| compound | space group | case | theory | remark | result |
|---|---|---|---|---|---|
| Cu6AgNi | Pmm2 | under biaxial strain of +2% in the (010) plane | DFT-PBEsol | - | mean atomic volume 12.2 Å³/atom |
| Zr6GeSi | P-6m2 | - | DFT-r2SCAN | - | density of states N(E) averaged over approximately E_F ± 0.2 eV 0.673 states/eV per atom |
| ErZrBi | P4/nmm | at 6 GPa | SevenNet-0 (machine-learned potential) | - | mean atomic volume 24.8 Å³/atom |
| CBrAs | R3m | under biaxial strain of -1% in the (0001) plane | HSE06+D3 | - | average electron effective mass 1.15 m_0 |
| InHf2Te4 | P2/m | - | DFT-r2SCAN | - | mean atomic volume 33.9 Å³/atom |
| Bi2BaS6 | P-31m | - | HISS | - | computed electronic band gap 1.07 eV |
| NiBa2P2 | I4/mmm | under 1 GPa | DFT-HSE06 | doubtful | computed electronic band gap 0.78 eV |
| Ag3Au3O4 | R-3m | +2.4% uniaxial strain along [0001] | DFT-PBEsol | - | density of states N(E) averaged over approximately E_F ± 0.2 eV 0.709 states/eV per atom; E(ε) − E(0) 1.422 meV/atom; uniaxial stress (+ tensile, − compressive) 1.301 GPa |